Calculated properties

According to r²SCAN, SnGeP2 [I-42d] has a density of 4.629 g/cm³, a mean distance to the nearest neighbour of 2.456 Å, a lattice constant a of 6.596 Å, a lattice constant c of 8.355 Å and a mean distance from the Sn site to its 4 nearest neighbours of 2.798 Å.
According to HSE06, Ba2Cd4Si3GeO14 [Pm] has a computed band gap of 4.11 eV.
At the PBEsol+DMFT level, CoAg2CuSn4 [P3m1] shows a largest lasting moment of a d shell in the paramagnet of 0.204 μB, a largest instantaneous moment of a d shell of 1.389 μB and a mass enhancement of the quasiparticles of 1.202.
According to MS1, CaNi2GeSi [P4/nmm] has a volume of 15.6 Å³ per atom.
At the PBEsol level, La2YIn3S6 [C2/m] (biaxially strained by +2.25% in the (010) plane) shows a volume of 27.3 Å³ per atom.
According to r²SCAN, Hg2Zn3S2Te3 [R3m] (uniaxial strain ε = -1.5% along [1-100]) has a volume of 27.4 Å³ per atom.
According to r²SCAN, Mg4Pt2Ag [R-3m] (biaxially strained by -1.6% in the (0001) plane) has a lattice constant a of 4.439 Å, a lattice constant c of 21.70 Å, a density of 8.005 g/cm³, a mean distance to the nearest neighbour of 2.670 Å, a shortest distance from Mg to its first shell of neighbours of 2.633 Å and a longest distance from Mg to its first shell of neighbours of 3.390 Å.
According to PBEsol, zinc-blende magnesium selenide [F-43m] has a volume of 26.1 Å³ per atom.
According to r²SCAN, MgVF6 [C2/m] (biaxially strained by -1% in the (100) plane) has a lattice constant a of 17.16 Å, a lattice constant b of 5.392 Å, a lattice constant c of 7.423 Å, a density of 3.040 g/cm³, a mean distance to the nearest neighbour of 1.822 Å and a shortest distance from F to its first shell of neighbours of 1.758 Å.
According to PET-OMAD-S (machine-learned potential), TaNbW6 [Cmmm] has a volume of 16.1 Å³ per atom.
According to MEAM (force field), C4Si [R3m] (uniaxial strain ε = +2.4% along [0001]) has a volume of 7.0 Å³ per atom.
At the PBEsol level, silver orthothiophosphate (Ag3PS4) [Pmn2_1] (uniaxial strain ε = -3.6% along [010]) shows an energy relative to the unstrained cell of 2.923 meV/atom and a uniaxial stress, positive in tension of -1.266 GPa.
According to r²SCAN, La5ZnPb3 [P6_3/mcm] (+1.6% biaxial strain in (0001), no Poisson relaxation) has a density of states within about 0.4 eV of the Fermi level of 1.024 states/eV per atom, an energy relative to the unstrained cell of 6.798 meV/atom and a mean in-plane stress, positive in tension of 2.023 GPa.
According to EAM (force field), Ta11W [Cmmm] has a volume of 17.8 Å³ per atom.
At the r2SCAN+D3(BJ) level, HfSnS2Se2 [P2/m] shows a mean distance from the Sn site to its 6 nearest neighbours of 2.658 Å.
At the HSE06 level, MnCoNi14 [Amm2] (-3.6% uniaxial deformation along [010], cell otherwise fixed) shows a computed band gap of 0.00 eV.
According to PBEsol+SOC, Co4Rh [I4/m] (at 4 GPa) has a magnetic moment of 1.46 μB per atom.
At the HSE06 level, Ta2Pt2AlIn [P-4m2] shows a formation energy of -0.69 eV per atom.
At the HSE06 level, BeZnSnGeP4 [Ama2] shows a computed band gap of 0.71 eV.
At the AM05 level, calcium dicarbide (CaC2) [I4/mmm] (biaxially strained by +4.5% in the (001) plane) shows a computed smallest direct gap of 2.497 eV.
According to HSE06, Mg2AlTaO6 [R3] (remark: doubtful) has an electron effective mass of 2.25 electron masses.
According to LDA, NaBrF6 [R-3m] (remark: doubtful) has an electron effective mass of 2.27 electron masses.
At the PET-OMat-S (machine-learned potential) level, Ta4MoSi3C8 [P3m1] shows a formation energy of 0.11 eV per atom.
At the r²SCAN level, Sc2TiN3 [Cmmm] shows a volume of 10.7 Å³ per atom.